Crystal & Space group & System & experiment & Functional & Remark & Electron effective mass m* [m_0] \\
\hline
In4AlP5 & R3m & - & - & LDA & - & 0.08 \\
Li$_2$TaNbO$_6$ & R$\bar{3}$, #148 & sheared by +4.5% between the [11$\bar{2}$0] and [1$\bar{1}$00] axes & - & PBE & doubtful & 0.62 \\
rock-salt sodium hydride & - & +1.2% uniaxial strain parallel to [001] & - & PBEsol & - & 0.46 \\
ScPb$_2$NbO$_6$ & Pmm2, #25 & - & - & PBE & doubtful & 0.94 \\
BiSc$_2$AlO$_6$ & R3, #146 & with the lattice vectors of BiFe$_2$AlO$_6$ & - & r2SCAN & - & 0.87 \\
BaSrTi2O6 & Fm-3m & +2.4% biaxial strain in the (001) plane, other dimensions held & - & PBE & - & 0.61 \\
SnSi7C8 & R3m & +1% biaxial strain in the (0001) plane & - & GFN1-xTB (tight binding) & - & 0.81 \\
YCl3 & P63/m & -2.4% uniaxial strain along [0001] & - & r2SCAN & - & 1.33 \\
ordered Ge$_{0.5}$Si$_{0.5}$O$_2$ & I$\bar{4}$, #82 & - & - & revTPSS & - & 0.55 \\
GeSi$_2$N$_4$ & P2$_1$/m, #11 & +1% biaxial strain in (010), no Poisson relaxation & - & PBEsol & - & 0.42 \\
zinc silicon nitride & R3m, #160 & - & - & PBEsol+D3(BJ) & - & 0.22 \\
zinc-blende cadmium(II) telluride & F$\bar{4}$3m, #216 & +1.2% uniaxial strain parallel to [110] & unstrained CdTe (zincblende, F-43m): electron mass = 0.1 m_e & PBE & - & 0.05 \\
lithium cesium chromate & F$\bar{4}$3m, #216 & - & - & AM05 & - & 3.11 \\
strontium tungsten oxide & I4$_1$/a, #88 & at 6 gigapascals & - & PBE & - & 3.17 \\
lead scandium tantalum oxide & P4/mmm, #123 & - & - & LDA & doubtful & 0.43 \\
ZrCoBi & F-43m & +4.5% biaxial strain in the (110) plane & - & r2SCAN & doubtful & 1.45 \\
La2ScInO6 & Fm-3m & - & - & LAK & - & 0.74 \\
Sc2In2AlN5 & R3m & -2.25% uniaxial strain along [0001] & - & PBEsol & - & 0.42 \\
TaNbO$_5$ & Cmcm, #63 & - & - & PBE & - & 0.41 \\
MgZnSSe & P3m1 & +3% biaxial strain in the (0001) plane, other dimensions held & - & PBEsol & - & 0.15 \\
NaI & Fm-3m & +1% biaxial strain in the (111) plane, other dimensions held & - & PBEsol & - & 0.26 \\
W4S5Se3 & P3m1 & -3% biaxial strain in the (0001) plane & - & LDA & - & 0.42 \\
HfZrTiO$_6$ & P3m1, #156 & - & - & PBEsol & - & 1.53 \\
La2GeBr2 & R-3m & on the lattice of La2GeI2 & - & r²SCAN+D3(BJ) & - & 0.53 \\